First-principles data

| Formula | Case | Method | Remark | O 1s BE shift (initial state only) vs. mean O BE of the defect-free film [eV] | O 1s binding energy shift without final-state effects, relative to the same atom in the absence of the defect [eV] |
|---|---|---|---|---|---|
| InGaZnO4 with an amorphous structure | O atom (bonded to 2 In, 1 Ga and 1 Zn; 3.36 Å from the defect) at an O vacancy holding one H (charge -1; as H on metal; the missing O was bonded to 2 Ga and 1 Zn; nearest metals Ga at 1.4 Å, Zn at 1.9 Å, Ga at 2.3 Å, Ga at 3.0 Å and Zn at 3.4 Å) | r2SCAN | not checked against measurements; a learned potential made the glass; it may ionize in a larger cell; metals trap two of the electrons, and in HSE06 such forms are almost never as stable as charge +1; without the cell's charged background, about 0.2 eV higher per unit of positive charge; with the core hole its sign may differ | -0.19 | -0.21 |
| amorphous In-Zn-O with In:Zn = 1:5 | O atom (bonded to 1 In and 3 Zn; 2.90 Å from the defect) at an O vacancy (charge +2; the missing O was bonded to 1 In and 3 Zn; nearest metals Zn at 1.7 Å, Zn at 1.9 Å, Zn at 2.5 Å, In at 2.7 Å and Zn at 3.3 Å) | r2SCAN | not checked against measurements; a learned potential made the glass; includes a lasting rearrangement of the glass; without the cell's charged background, about 0.2 eV higher per unit of positive charge; with the core hole its sign may differ | 0.03 | 0.00 |
| In2O3 with an amorphous structure | O atom (bonded to 3 In; 2.72 Å from the defect) at an O vacancy holding two H (charge 0; as two H on metals; the missing O was bonded to 4 In; nearest metals In at 2.0 Å, In at 2.2 Å, In at 2.3 Å, In at 2.4 Å and In at 3.3 Å) | r2SCAN | not checked against measurements; a learned potential made the glass; with the core hole its sign may differ | -0.08 | -0.31 |
| amorphous In-Zn-O with In:Zn = 1:3 | O atom (bonded to 1 In and 3 Zn; 3.37 Å from the defect) at an O vacancy holding one H (charge +1; as H on metal; the missing O was bonded to 1 In and 3 Zn; nearest metals Zn at 1.8 Å, Zn at 2.0 Å, In at 2.4 Å, Zn at 2.5 Å and Zn at 3.0 Å) | r2SCAN | not checked against measurements; a learned potential made the glass; without the cell's charged background, about 0.2 eV higher per unit of positive charge; with the core hole its sign may differ | 0.05 | 0.18 |
| a-In–Ga–Zn–O with cation ratio In:Ga:Zn = 1:3:6 | O atom (bonded to 2 Ga and 1 Zn; 2.88 Å from the defect) at an O vacancy holding one H (charge +1; as H on metal; the missing O was bonded to 1 Ga and 3 Zn; nearest metals Zn at 1.6 Å, Ga at 2.3 Å, Zn at 2.5 Å, Ga at 3.0 Å and Zn at 3.2 Å) | r2SCAN | not checked against measurements; a learned potential made the glass; without the cell's charged background, about 0.2 eV higher per unit of positive charge; with the core hole its sign may differ | -0.17 | -0.09 |
| amorphous In-Ga-O with In:Ga = 3:1 | O atom (bonded to 3 In; 2.57 Å from the defect) at an O vacancy holding two H (charge +2; as one H on metal and a hydroxyl; the missing O was bonded to 2 In and 2 Ga; nearest metals Ga at 1.8 Å, In at 2.4 Å, Ga at 2.4 Å, In at 2.4 Å and Ga at 3.4 Å) | r2SCAN | not checked against measurements; a learned potential made the glass; without the cell's charged background, about 0.2 eV higher per unit of positive charge; with the core hole its sign may differ | 0.05 | 0.33 |
| amorphous Ga-Zn-O with Ga:Zn = 1:1 | O atom (bonded to 1 Ga and 3 Zn; 2.65 Å from the defect) at an O vacancy (charge +2; the missing O was bonded to 1 Ga and 3 Zn; nearest metals Ga at 2.2 Å, Zn at 2.7 Å, Zn at 2.8 Å, Zn at 2.8 Å and Zn at 3.1 Å) | r2SCAN | not checked against measurements; a learned potential made the glass; includes a lasting rearrangement of the glass; without the cell's charged background, about 0.2 eV higher per unit of positive charge; with the core hole its sign may differ | 0.10 | 0.15 |
| amorphous In-Ga-O with In:Ga = 1:2 | O atom (bonded to 3 Ga; 1.70 Å from the defect) at interstitial H (charge +1; as a hydroxyl; nearest metals Ga at 2.3 Å, Ga at 2.7 Å, In at 2.7 Å, Ga at 2.8 Å and Ga at 2.9 Å) | r2SCAN | not checked against measurements; a learned potential made the glass; includes a lasting rearrangement of the glass; without the cell's charged background, about 0.2 eV higher per unit of positive charge; with the core hole its sign may differ | 0.45 | 0.21 |